First-principles data

According to r2SCANh, Hg$_6$Cd$_2$ZrTi$_7$O$_{24}$ (R3) has a calculated bandgap of 3.18 eV.

At the r2SCAN meta-GGA level, Lu$_2$SnS$_5$ (Pmmn) shows a calculated bandgap of 1.83 eV.

At the r2SCAN+U level, CrF$_3$ (Cmcm) shows a calculated bandgap of 3.33 eV.

At the HSE06 hybrid DFT level, HgBe$_4$Te$_2$Se$_2$ (P3m1) shows a calculated bandgap of 1.08 eV.

According to DD-RSH-CAM with spin-orbit coupling, BeSiAsP (Pmm2) has a calculated bandgap of 1.29 eV.

According to HSE06 hybrid DFT, SiO$_2$ (I$\bar{4}$2d) has a calculated bandgap of 7.42 eV. In experiments on SiO2 (quartz, P3121), the band gap is 9.0 eV (approximate).

At the HSE06 hybrid DFT level, Ta$_2$Os$_4$ZnSn (P4/mmm) shows a calculated bandgap of 0.00 eV.

At the r2SCAN meta-GGA level, ZnTiN$_2$ (I$\bar{4}$2d) shows a calculated bandgap of 1.99 eV.